[r2SCAN on HSE06 geometries] bixbyite In2O3 (Ia-3), Ag on In's site, charge -1, spin 1/2, on the In site with 6 O at a mean 2.19 Å, about C2 symmetry, nucleus: In with 6 O at 2.09 to 2.22 Å, 3.43 Å from the atom with the most spin, mean of 2 alike (remark: the isotropic part lacks core polarization): A_iso(¹¹⁵In) = -20.8 MHz, axial component of the ¹¹⁵In hyperfine tensor, (A∥ − a_iso)/2 = 0.40 MHz